Au4Pd (Immm, orthorhombic) by r²SCAN+rVV10 => atomic volume 17 Å3/atom